{"formula": "KNa2YBr3Cl3", "sg": "P1", "xc": "SCAN", "remark": "doubtful: it includes the strain energy of another functional's geometry", "mixing energy relative to KNa2YCl6 and KNa2YBr6 in the R3 structure [meV per atom]": 1.841}
{"formula": "KNa2YBr5Cl", "sg": "P1", "xc": "GGA-PBEsol", "mixing energy relative to KNa2YCl6 and KNa2YBr6 in the R3 structure [meV per atom]": -1.371}